First-principles data

formula & symmetry & case & method & average strain perpendicular to the loading direction [%] \\
\hline
trigonal Tl2Ga2Se3Te & P3m1 & -1.2% uniaxial strain along [11-20] & PBE+D3(BJ) & 0.367 \\
rhombohedral bismuth iron nickel oxide Bi2FeNiO6 & R3 & +1.5% uniaxial strain along [0001] & GGA-PBEsol & -0.345 \\
trigonal tungsten molybdenum nitride WMo3N4 & P-3m1 & +2% uniaxial strain along [1-100] & DFT-LDA & -0.510 \\
anti-NiAs-type NbN & - & +2.4% uniaxial strain along [0001] & GGA-PBEsol & -0.490 \\
trigonal zirconium tungsten molybdenum nitride ZrWMo4N6 & P3m1 & -3% uniaxial strain along [1-100] & r2SCAN meta-GGA & 0.749 \\
K2HgO2 & I4/mmm & +0.5% uniaxial strain along [110] & GGA-PBEsol & -0.074 \\
Sn2GeSi & R3m & +1.2% uniaxial strain along [11-20] & GGA-PBE & -0.346 \\
trigonal magnesium zinc oxide MgZn5O6 & P3m1 & +1.5% uniaxial strain along [1-100] & GGA-PBEsol & -0.554 \\
2H-SnS2 & P-3m1 & +1% uniaxial strain along [1-100] & PBE+D3(BJ) & -0.284 \\
trigonal WMoSeSTe2 & P3m1 & -1.6% uniaxial strain along [11-20] & rev-vdW-DF2 & 0.290 \\
trigonal magnesium zinc oxide MgZn3O4 & P3m1 & -2% uniaxial strain along [0001] & GGA-PBE & 0.630 \\
rhombohedral In3Al4P3As4 & R3m & +1.6% uniaxial strain along [0001] & GGA-PBEsol & -0.352 \\
tetragonal FePt2Ni intermetallic & P4/mmm & +1% uniaxial strain along [001] & GGA-PBEsol & -0.332 \\
hexagonal hafnium nitride HfN & P63/mmc & +1.2% uniaxial strain along [0001] & GGA-PBEsol & -0.231 \\
trigonal strontium niobium titanium oxide Sr3Nb2TiO9 & P-3m1 & +1.5% uniaxial strain along [0001] & GGA-PBEsol & -0.469 \\
w-BN & P63mc & +2% uniaxial strain along [11-20] & GGA-PBEsol & -0.194 \\